Calculated properties

With DFT (r2SCAN), we obtain for La₂ThTe₅ (Pnma) a shear modulus of 24 GPa and an E-modulus of 62 GPa.
With DFT (PBEsol), we obtain for sodium peroxide (Na₂O₂) (P6̄2m) a shear modulus of 32 GPa and an E-modulus of 79 GPa.